a-SiO2/a-InGaZnO4 stack (model 2), O vacancy with added 2 H (charge +2; 1.1 Å into the amorphous SiO2 from the interface; nearest its centre are H at 1.3 Å, In at 1.4 Å and O at 1.6 Å) in a stack; PBEsol on HSE06 geometries (remark: atoms' shifts narrowly missed their lab check; one small model of the interface); defect-induced O 1s core-level binding-energy shift without final-state effects, for an individual atom 3.7 Å from the defect centre 1.40 eV; defect-induced O 1s core-level binding-energy shift without final-state effects, for an individual atom 3.8 Å from the defect centre 0.93 eV; defect-induced O 1s core-level binding-energy shift without final-state effects, for an individual atom 3.9 Å from the defect centre 0.79 eV; defect-induced Zn 2p core-level binding-energy shift without final-state effects, for an individual atom 4.3 Å from the defect centre 0.66 eV; defect-induced In 3d core-level binding-energy shift without final-state effects, for an individual atom 4.3 Å from the defect centre 0.84 eV; defect-induced In 3d core-level binding-energy shift without final-state effects, for an individual atom 4.6 Å from the defect centre 0.90 eV
HfO2/SiO2/(110) Si heterostructure, interstitial H (charge -1; 3.7 Å into the amorphous HfO2 from the SiO2/HfO2 interface nearest the channel's lower face; nearest its centre are H at 0.0 Å, Hf at 2.0 Å and Hf at 2.1 Å) in a stack; PBEsol on HSE06 geometries (remark: atoms' shifts narrowly missed their lab check; one small model of the interface; includes a wider rearrangement of the stack); defect-induced initial-state O 1s binding-energy shift for one atom 2.7 Å from the defect center (higher-valued of 2 site types at that distance) -0.04 eV; defect-induced O 1s core-level binding-energy shift without final-state effects, for an individual atom 2.9 Å from the defect centre 0.04 eV; defect-induced Hf 4f core-level binding-energy shift without final-state effects, for an individual atom 3.0 Å from the defect centre -0.25 eV; defect-induced Hf 4f core-level binding-energy shift without final-state effects, for an individual atom 3.1 Å from the defect centre -0.06 eV; defect-induced O 1s core-level binding-energy shift without final-state effects, for an individual atom 3.2 Å from the defect centre -0.44 eV; defect-induced O 1s core-level binding-energy shift without final-state effects, for an individual atom 3.3 Å from the defect centre -0.17 eV